Calculations on MgZn₂O₃ (space group P6₃mc, no. 186) with PBE yield an energy relative to the P3m1 order with 33% unlike pairs of 0.262 meV/atom.